Computed values

Crystal, Symmetry, Theory, Result
NaZnP, "P63/mmc, No. 194", DD-r2SCANH with spin-orbit coupling, lowest direct band-to-band transition energy minus band gap in DD-r2SCANH 0.00 eV
KCaBi, Pnma, r2SCAN+rVV10, V/N 37 A^3/atom
Y2MgNi2, "P4/mbm, No. 127", DFT (PBE), mass per unit volume 5.20 g/cm³; E_hull (compound itself excluded from the hull) -5 meV atom⁻¹; cohesive energy 4.26 eV atom⁻¹; electronic DOS g(EF) 0.80 per eV per atom
K3Mo4O12, "P4/mmm, No. 123", r2SCAN meta-GGA, V/N 12 A^3/atom